Computed values

Within rev-vdW-DF2, single Ru atom on freestanding monolayer 1H-TaS2 with an O_S substitutional defect in the upper face (remark: not checked against measurements) is found to have an energy barrier for passing through the monolayer from its lowest-energy site of 3.57 eV. Within HSE06+rVV10 on r2SCAN+rVV10 geometries, lone Hf atom on a substrate-free pristine hexagonal bilayer SiO2 membrane (remark: not checked against measurements; assumes that the spin changes freely; a lower state that displaces an atom of the sheet isn't counted) is found to have an energy barrier for passing through the monolayer from its lowest-energy site of 2.55 eV. Within r2SCAN+rVV10, one Mo atom on free-standing monolayer 1H-MoS2 with Re in place of one Mo (remark: not checked against measurements; assumes that the spin changes freely; a lower state that displaces an atom of the sheet isn't counted) is found to have an energy barrier for passing through the monolayer from its lowest-energy site of 2.59 eV. Within RPBE on r2SCAN+rVV10 geometries, Zr (single atom) / free-standing pristine 1L 1T-PtSe2 (remark: not checked against measurements) is found to have an energy barrier for passing through the monolayer from its lowest-energy site of 3.44 eV. Rh (single atom) / free-standing pristine 1L 1T-PtS2 was studied in r2SCAN+rVV10 (remark: not checked against measurements; may not be converged), where its energy barrier for passing through the monolayer from its lowest-energy site equals 2.41 eV. Ti (single atom) / free-standing pristine 1L 1T-PtS2 was studied in rev-vdW-DF2 on r2SCAN+rVV10 geometries (remark: not checked against measurements; may not be converged), where its energy barrier for passing through the monolayer from its lowest-energy site equals 2.29 eV. single Ni atom on a suspended 1T-PtSe2 monolayer containing a single Pt vacancy was studied in HSE06+rVV10 on r2SCAN+rVV10 geometries (remark: not checked against measurements; a much deeper state that heals the lattice may be missing; a lower state that displaces an atom of the sheet isn't counted), where its energy barrier for passing through the monolayer from its lowest-energy site equals 1.34 eV. one manganese atom on an unsupported 1H-MoTe2 monolayer with a pair of tellurium vacancies stacked directly above one another in the two faces was studied in rev-vdW-DF2 on r2SCAN+rVV10 geometries (remark: not checked against measurements; assumes that the spin changes freely; leaving the opening costs more), where its energy barrier for passing through the monolayer from its lowest-energy site equals 0.86 eV. Within HSE06+rVV10 on r2SCAN+rVV10 geometries, single Li atom on freestanding monolayer 1H-MoTe2 with a V_Mo defect (remark: not checked against measurements; assumes that the spin changes freely; leaving the opening costs more) is found to have an energy barrier for passing through the monolayer from its lowest-energy site of 1.23 eV. Within HSE06+rVV10 on r2SCAN+rVV10 geometries, single Ti atom on free-standing monolayer 1H-MoSe2 with a V_MoSe6 vacancy complex (one Mo and its six Se neighbours missing) (remark: not checked against measurements; may not be converged; the empty opening is metastable; leaving the opening costs more) is found to have an energy barrier for passing through the monolayer from its lowest-energy site of 0.83 eV. one Ir atom on free-standing monolayer 1H-WSe2 with O in place of one Se of the upper face was studied in r2SCAN+rVV10 (remark: not checked against measurements; the saddle is unconfirmed), where its energy barrier for passing through the monolayer from its lowest-energy site equals 2.04 eV.